α-GeSe in Pnma, Pb on Ge's site; HSE06; only stable charge state q: 0.00 e
cubic ordered AlSb0.75As0.25 in P-43m, cubic, N_{As} center, atomically ordered alloy; HSE06; only stable charge state q: 0.00 e
orthorhombic Sb2Se3 in Pnma, interstitial Na; DD-RSH-CAM (remark: the carriers may be the host's own; a lower state may be missing; a further charge may be stable; this method missed its lab check); only stable charge state q: 1 e
tetragonal lead titanate, Ba_{Pb} center; DD-RSH-CAM; only stable charge state q: 0.00 e
tetragonal ordered AlSb0.5As0.5 in P-4m2, tetragonal, Gd_{Al} center, atomically ordered alloy; r2SCAN+rVV10 with HSE06 band edges; only stable charge state q: 0.00 e
cubic ordered In0.25Al0.75As in P-43m, cubic, Ga_{In} center, atomically ordered alloy; DD-RSH-CAM; only stable charge state q: 0.00 e
Ga3AlP4 in P-43m, In on Ga's site, an ordered alloy; r2SCAN with HSE06 band edges; only stable charge state q: 0.00 e
ZnTe (zinc telluride), Ar_{i} center; DD-RSH-CAM (remark: a lower state may be missing; this method missed its lab check); only stable charge state q: 0.00 e
wurtzite cadmium selenide in P6_3mc, hexagonal, Ba_{Cd} center; DD-RSH-CAM (remark: a further charge may be stable); only stable charge state q: 0.00 e
β-molybdenum disilicide, Pt_{i} center; r2SCAN with HSE06 band edges (remark: a lower state may be missing; this method missed its lab check); only stable charge state q: 0.00 e
orthorhombic PbZrO3 (lead zirconate) in Pbam, orthorhombic, Na_{i} center; r2SCAN with HSE06 band edges (remark: a lower state may be missing; the carriers may be the host's own; a further charge may be stable); only stable charge state q: 1 e